rhombohedral magnesium hafnate (MgHfO$_3$) (R3c, No. 161) by an optimally tuned hybrid (PBE-based) → tuned fraction of short-range exact exchange 29.6 %, spread of the Wannier function used for tuning 0.99 Å²
tetragonal Th$_5$PSe$_4$ (I4/mmm, No. 139) by r2SCAN → ΔE$_f$ -1.7 eV/atom
orthorhombic TaMo$_5$ (Cmmm, No. 65), single copper impurity atom by r2SCAN → Cu solution energy E$_{sol}$ 1.22 eV, E$_{sol}$(Cu) at the solubility limit 1.22 eV, volume change per Cu solute atom -5.1 Å3, excess of the dissolution enthalpy at saturation over its element-referenced value 0.00 eV
(2 1 1) cubic Cu$_{24}$Al$_5$ surface (I$\bar{4}$3m, No. 217) by r2SCAN → surface energy σ 1.7 J/m²
(21$\bar{3}$1) hexagonal GdNi$_5$ surface (P6/mmm, No. 191) by r2SCAN → work function 4.0 eV
orthorhombic YCu$_6$Al$_6$ (Immm, No. 71) by r2SCAN → volume per atom 14 Å^3/atom
monoclinic Cd$_2$Ga$_2$Se$_5$ (P2$_1$, No. 4) by r2SCAN+rVV10 → ΔE$_f$ -0.7 eV/atom
CuAu-ordered Ga$_{0.5}$Al$_{0.5}$As (P$\bar{4}$m2, No. 115) by r2SCANh → ΔE$_f$ -0.6 eV/atom